First-principles data

Task: estimate the HSE result for Hf on Al's site next to a vacancy of Al in alpha-Al2O3 (R-3c) (charge 0, spin 1, about C1 symmetry, nucleus: Al with 6 O at 1.83 to 1.96 Å, 1.88 Å from the atom with the most spin).
Answer: quadrupole coupling constant C$_Q$(²⁷Al) -1.84 MHz, quadrupole asymmetry parameter 0.43, site spin magnetisation (Voronoi-cell integration) -0.004 electrons, local s-channel spin population (PAW-sphere projection) -0.002 electrons and PAW-sphere p spin population of the atom -0.004 electrons

Task: estimate the PBEsol on rescaled r2SCAN geometries result for interstitial P in TiSi (Pnma) (under 1 bar each of PH3 and H2, if no compound forms) (remark: not checked against measurements).
Answer: log10 of the equilibrium concentration of dissolved P in atoms per host atom at 100 °C -33.9, log10 of the equilibrium concentration of dissolved P in atoms per host atom at 400 °C -18.6 and log10 of the equilibrium concentration of dissolved P in atoms per host atom at 800 °C -11.4

Task: estimate the RPBE ΔSCF on r2SCAN+rVV10 geometries result for a Si atom (in C5H16NSi2; bonded to N and 3 C) of reacted SiMe3(NHSiMe3) (split into C5H16NSi2 (on Pt) and CH3 (on Pt)) on uncovered (111) face of platinum (coverage 0.94 × 10¹⁴ cm⁻²) (remark: its lab check passed, but had no case like this; other products may be lower).
Answer: Si 2p3/2 core-level binding energy relative to E$_F$ (calibrated against one experimental peak) 100.48 eV

Task: estimate the r2SCAN with a full core hole result for an O atom (neighbours In at 2.09 Å (which has 5 O), In at 2.10 Å (5 O), In at 2.13 Å (5 O), In at 2.26 Å (5 O); 2.72 Å from the defect) at an O vacancy (charge 0; the missing O was bonded to 3 In and 2 Zn; nearest metals In at 1.5 Å, In at 2.3 Å, In at 2.4 Å, Zn at 2.4 Å and Zn at 2.5 Å) in amorphous In-Ga-Zn-O (In:Ga:Zn = 4:1:1) (convolved with a 1 eV broadening function, energies calibrated on the observed peak of ZnO) (remark: not checked against measurements; a learned potential made the glass).
Answer: oxygen K-edge photoabsorption cross section at peak 1 of 3 1.11 Mb, σ$_{abs}$ at O K-edge peak 2 of 3 0.89 Mb and O K-edge XAS peak height (absolute cross section, 3rd of 3 peaks) 0.35 Mb